DFT results

Within PBEsol, a 2D sheet of Sb2Se2Te is found to have a me* of 0.11 m₀. Within mBJ, Mg2TiSiO6 (space group #146) (+0.8% isotropic strain within the (10-10) plane) (remark: doubtful) is found to have a me* of 3.66 m₀. Within r2SCAN, indium gallium oxide (InGaO3) (space group #8) (ε_[001] = +1.6%, uniaxial) is found to have a me* of 0.21 m₀. strontium aluminum hafnium oxide (SrAl2HfO6) (space group #123) (under 1.5 GPa) was studied in PBEsol, where its me* equals 0.56 m₀. Within PBEsol, SnGe4SiN8 (space group Pm) (-2.4% uniaxial strain along [100]) is found to have a me* of 0.27 m₀. Within PBEsol, SnGe3O8 (space group Immm) (+1.6% uniaxial strain along [010]) is found to have a me* of 0.20 m₀. Within GFN1-xTB (tight binding), WMo3S6Se2 (space group #187) (ε_[11-20] = +2.25%, uniaxial) is found to have a me* of 0.80 m₀. Within PBEsol, ferroelectric LiNbO3 (space group R3c) (-3% uniaxial strain along [11-20], other dimensions held) (remark: doubtful) is found to have a me* of 1.23 m₀. Within PBE, cubic perovskite calcium stannate is found to have a me* of 0.21 m₀. Within PBE, In2AlGaO6 (space group Imm2) is found to have a me* of 0.40 m₀. hafnium platinum sulfide (HfPtS4) (space group #10) was studied in GLLB-SC (remark: doubtful: the k-points may have missed a band edge, or a crossing of bands), where its me* equals 0.42 m₀. Within PBE+D3(BJ), CuAlI3Br (space group #8) is found to have a me* of 0.65 m₀. titanium zirconium oxide (TiZrO4) (space group #166) was studied in PBEsol, where its me* equals 1.60 m₀. Within PBEsol, Ga6AlP3As4 (space group R3m) is found to have a me* of 0.15 m₀. In2Au2O3S3 (space group #5) was studied in PBEsol, where its me* equals 0.57 m₀. Within PBEsol, gallium aluminum phosphide (GaAl6P7) (space group #8) (-2% isotropic strain within the (010) plane) is found to have a me* of 0.32 m₀. Within r2SCAN, NaO3F (space group #198) is found to have a me* of 4.59 m₀. Ga5PAs4 (space group #160) (+2% (0001) biaxial strain, out-of-plane dimension fixed) was studied in r2SCAN+D3(BJ), where its me* equals 0.03 m₀. Within PBEsol, silicon carbide (space group #186) (-0.5% isotropic strain within the (0001) plane) is found to have a me* of 0.41 m₀. When unstrained SiC (α, wurtzite, P63mc) is measured, the electron mass is 0.6 m_e. lead tin titanium oxide (Pb3SnTi2O9) (space group #25) was studied in SCAN, where its me* equals 0.62 m₀. calcium tin titanium oxide (Ca2SnTiO6) (space group #123) was studied in mBJ, where its me* equals 0.88 m₀. A 2D sheet of lead(II) bromide was studied in PBEsol, where its me* equals 0.32 m₀. Within GLLB-SC, WMoS2Se2 (space group Pm) (remark: doubtful) is found to have a me* of 0.59 m₀. HgMg3S3Se (space group #156) was studied in PBE, where its me* equals 0.18 m₀.